DFT results

Within r2SCAN, Ra$_{2}$SO in Imm2 is found to have a harmonic mean of the directional hole effective masses of 1.033 m₀, an ω$_{max}$(Γ) of the simulation cell of 336.0 cm⁻¹ and an enthalpy of mixing ΔH$_{mix}$ from the P63/mmc end members RaO and RaS of 99.09 meV atom⁻¹. PtSnS in Pca2$_{1}$ was studied in r2SCAN (remark: doubtful), where its harmonic mean of the directional hole effective masses equals 0.397 m₀. Within r2SCAN, CsCl$_{2}$ in I4/mmm is found to have an atomic volume of 39 Å³/atom. Within r2SCAN, MgY$_{3}$O in Pm-3m is found to have an E$_{form}$ of -1.3 eV/atom. Within r2SCAN, Pd2CuIn in P4/mmm (remark: without LO-TO splitting) is found to have a top zone-centre optical mode of 205 cm⁻¹. In$_{2}$Ga$_{2}$P$_{3}$As in Cmm2 was studied in PET-OMAD-S (machine-learned potential), where its Hill-averaged shear modulus G$_{H}$ equals 33.14 GPa, its Young's modulus (Voigt–Reuss–Hill average) equals 85.41 GPa, its Hill-averaged Poisson ratio equals 0.289, its empirical Vickers hardness estimate equals 5.004 GPa, its isotropic aggregate V$_{P}$ equals 4.831 km s⁻¹ and its transverse sound velocity v$_{t}$ of the polycrystalline aggregate equals 2.633 km s⁻¹. ZrRhPtIn in I-4m2 was studied in PET-OMat-S (machine-learned potential), where its lowest optical-branch frequency at the BZ center (negative for an imaginary mode) equals 111.1 cm⁻¹. Within LDA, K$_{2}$PbSnSb$_{2}$ in P3m1 is found to have a Hill-averaged shear modulus G$_{H}$ of 14.93 GPa, a Young's modulus (Voigt–Reuss–Hill average) of 37.32 GPa, an elastic tensor component C$_{11}$ of 50.24 GPa, an elastic tensor component C$_{12}$ of 17.43 GPa and an elastic tensor component C$_{13}$ of 15.73 GPa. Within optB88-vdW, LuNi$_{4}$Al in F-43m is found to have an E$_{form}$ of -0.5 eV/atom. Pb$_{3}$CdS$_{2}$Se$_{2}$ in R3m (ε_[11-20] = -4.5%, uniaxial) was studied in PBEsol, where its elastic strain energy equals 9.709 meV atom⁻¹ and its axial stress under uniaxial loading (tensile positive) equals -2.742 GPa. TaMn$_{4}$Ru in F-43m (+2% biaxial (111) strain at constant perpendicular cell length) was studied in HSE06 (remark: doubtful: the cell isn't fully relaxed), where its D(E) averaged from about 0.2 eV below to about 0.2 eV above E$_{F}$ equals 0.485 states/eV per atom, its elastic strain energy equals 18.88 meV atom⁻¹ and its avg. in-plane stress (+ = tension) equals 11.68 GPa. TiNbCN in P21/m was studied in PBEsol, where its bulk modulus equals 299 GPa. Ti$_{3}$Pd$_{5}$ in P4/mmm was studied in MACE-MPA-0 (machine-learned potential), where its atomic volume equals 16 Å³/atom. Within HSE06, Ag$_{2}$CdSiSTe$_{3}$ in Cm is found to have an E$_{form}$ of -0.3 eV/atom. Within r2SCAN, chalcopyrite CuBSe$_{2}$ (biaxially strained by +1.5% in the (001) plane) is found to have a calculated E$_{g}$ (direct) of 1.608 eV. Within PBEsol, half-Heusler ZrRhBi (+2% biaxial (001) strain at constant perpendicular cell length) is found to have a calculated E$_{g}$ (direct) of 0.884 eV. Ag$_{2}$SiSe$_{3}$ in P2$_{1}$/c (ε_[010] = -2.4%, uniaxial) was studied in PBEsol, where its calculated E$_{g}$ (direct) equals 0.757 eV. aluminium nitride (AlN) in F-43m (+1.5% axial strain along [111] at fixed cross-section) was studied in r2SCAN, where its nearest-neighbor distance averaged over all atoms equals 1.897 Å, its shortest Al nearest-neighbour distance equals 1.897 Å and its distance from Al to its farthest first-shell neighbor equals 1.910 Å. Within LDA, Ga3AlAs3Sb in R3m is found to have a lowest optical-branch frequency at the BZ center (negative for an imaginary mode) of 42.10 cm⁻¹. Within r²SCAN+D3(BJ)-ATM, LaLu3Te4F4 in Imm2 is found to have an E$_{form}$ of -2.8 eV/atom. YCrF$_{6}$ in R-3 (biaxially strained by -3% in the (0001) plane) was studied in r²SCAN+rVV10, where its atomic volume equals 16 Å³/atom. Co$_{2}$Pt$_{3}$Cu in P4/mmm was studied in PBEsol+DMFT, where its largest lasting magnetic moment of any d shell in the paramagnetic regime equals 1.462 μB, its instantaneous d-shell moment (maximum over sites) equals 1.855 μB and its m*/m$_{band}$ equals 3.078. Within MACE-MPA-0+D3(BJ) (machine-learned potential), Ga$_{3}$AlAs$_{2}$Sb$_{2}$ in Pmm2 (biaxially strained by -0.8% in the (100) plane) (remark: without LO-TO splitting) is found to have a top zone-centre optical mode of 331 cm⁻¹. Within PBEsol, the manganese gold nitride Mn3AuN in Pm-3m, No. 221 (remark: not the ground state) is found to have a lowest optical-branch frequency at the BZ center (negative for an imaginary mode) of 141.9 cm⁻¹.